Computed values

Hg at the Σ9 (221)[1-10] symmetric tilt grain boundary in fcc Al, one solute atom per 0.96 nm² by DFT-r2SCAN (remark: not checked against measurements) -> surface segregation energy from a substitutional site in bulk Al, solute at its most stable site on either fracture surface (negative if bound) -1.08 eV